Calculations on Li2BrClF8 (P-4) with HSE06 (remark: doubtful: it includes the strain energy of another functional's geometry) yield an energy of mixing from LiBrF4 and LiClF4 in the I-4 structure of 1.485 meV/atom.
With r2SCAN, we obtain for Cu2Co (P-3m1) (remark: doubtful) a formation energy of 0.22 eV/atom.
With PBEsol, we obtain for Al5As2P3 (R3m) a hole mass (harmonic mean over directions) of 0.345 m_e.
Calculations on CsAcSeTe (R3m) with HSE06+BSE yield a binding energy of the lowest direct exciton of 0.392 eV and an energy of the lowest bright exciton of 2.622 eV.
With revTPSS, we obtain for CsRbK4Te2H2 (I4/mmm) a mean electron effective mass of 0.46 m_e.
Calculations on Cu2CdSiSe2Te2 (Fmm2) with r2SCAN (remark: without LO-TO splitting) yield a highest zone-center phonon frequency of 376 cm-1.
With OFR2, we obtain for hexagonal Mn3Ge (P63/mmc) (-0.75% uniaxial strain along [0001]) a net magnetic moment of 2.37 μB/atom. As measured, unstrained Mn3Ge (D0_22, I4/mmm) has a saturation moment per atom of 0.23 μB (298 K, composition Mn3.4Ge).
Calculations on Ti4GaSn (P-6m2) with r2SCAN (remark: without LO-TO splitting) yield a highest zone-center phonon frequency of 311 cm-1.
With PBEsol, we obtain for BaSbAsBi (Cm) a formation energy of -0.49 eV/atom.
Calculations on K2BaSrI6 (R3) (-1.5% biaxial strain in the (0001) plane, other dimensions held) with r2SCAN yield a mean distance to the nearest neighbour of 3.323 Å, a shortest distance from Ba to its first shell of neighbours of 3.398 Å and a longest distance from Ba to its first shell of neighbours of 3.463 Å.
Calculations on NaHSe (P2_1/m) with CAM-B3LYP yield a calculated smallest direct gap of 6.274 eV, a shear modulus (Hill average) of 5.91 GPa, a Young's modulus (Hill average) of 15.92 GPa, a Poisson's ratio (Hill average) of 0.347, a longitudinal speed of sound in a polycrystal of 2.964 km/s and a transverse speed of sound in a polycrystal of 1.433 km/s.
Calculations on LaAuCu4 (F-43m) with r2SCAN+SOC yield a formation energy of -0.27 eV/atom.